First-principles data

Compound & Space group & Functional & Principal component of the electric field gradient at the copper site [×10²¹ V/m²] & Asymmetry parameter η of the Cu EFG tensor & Magnitude of the Cu quadrupole coupling constant [MHz] & Highest zero-field quadrupole resonance frequency of the Cu nuclei [MHz] \\
\hline
Ca4CuZn & P4/mmm & r2SCAN meta-GGA & 0.36 & 0.00 & 1.92 & 0.960 \\